DFT-r2SCAN run on NbFeSi (space group Pnma) finished: spectral width of the hyperbolic region = 0.00 eV, chroma in the L*a*b* color space = 3, CIELAB lightness = 77, a* = 0.00, CIE 1976 colour parameter b* = 3, lowest of the three principal plasma energies = 2.39 eV
DFT-r2SCAN run on CaPt2Zn2 (space group No. 139) finished: spectral width of the hyperbolic region = 0.00 eV, chroma in the L*a*b* color space = 4, CIELAB lightness = 79, a* = -4, CIE 1976 colour parameter b* = 1, lowest of the three principal plasma energies = 5.09 eV
DFT-r2SCAN run on NbSe2 (space group Fd-3m) finished: spectral width of the hyperbolic region = 0.00 eV, chroma in the L*a*b* color space = 14, CIELAB lightness = 55, a* = 14, CIE 1976 colour parameter b* = 0.00, lowest of the three principal plasma energies = 3.24 eV
r2SCAN+rVV10 run on CsFe2P2 (space group No. 139) finished: spectral width of the hyperbolic region = 0.27 eV, chroma in the L*a*b* color space = 7, CIELAB lightness = 61, a* = 6, CIE 1976 colour parameter b* = 2, lowest of the three principal plasma energies = 0.46 eV